DFT results

PBEsol run on ZnCoMn₂ (P4mm), +0.75% (100) biaxial strain (remark: doubtful) finished: lowest optical phonon at the zone centre (negative if imaginary) = 163.6 cm⁻¹
vdW-DF-C09 run on GaSb (Fm-3m) finished: formation energy = 0.03 eV per atom; vs experiment: GaSb (F-43m): formation enthalpy = -41.86 kJ/mol (298 K)
r2SCAN run on AlFeGe (P4/nmm), applied [110]–[001] shear of +2.25% (remark: without LO-TO splitting) finished: highest zone-center phonon = 371 cm⁻¹
PET-MAD-S 1.6 (machine-learned potential) run on NbAlO₄ (P2/c) finished: lowest optical phonon at the zone centre (negative if imaginary) = 154.9 cm⁻¹